{"formula": "LaLu2AcTe6", "sg": "Amm2", "xc": "GW (G0W0 from r²SCAN)", "computed band gap [eV]": 1.09}
{"formula": "KTlU2O6", "sg": "Fm-3m", "xc": "DFT-r2SCAN", "bulk modulus [GPa]": 147}
{"formula": "ZrGeP", "sg": "P4/nmm", "xc": "DFT-r2SCAN", "magnetic moment [μB/atom]": 0.00}
{"formula": "CaNiIr", "sg": "Imma", "xc": "DFT-r2SCAN", "formation energy [eV/atom]": -0.40}
{"formula": "ThSeS", "sg": "P-62m", "xc": "r²SCAN+rVV10", "shear modulus [GPa]": 48, "Young's modulus [GPa]": 125}
{"formula": "Y2Pt5Au", "sg": "Pbam", "xc": "DFT-r2SCAN", "energy given off on taking up N2 [eV per molecule]": 1.42, "mass that the first step takes up as N2 [%]": 0.7}
{"formula": "Cr2SbAsO6", "sg": "R3", "xc": "r²SCAN+rVV10", "density [g/cm³]": 4.85, "energy above competing phases [meV/atom]": 11, "cohesive energy [eV/atom]": 4.98}
{"formula": "Eu2NiCuAs2", "sg": "Imm2", "xc": "DFT-r2SCAN", "bulk modulus [GPa]": 79}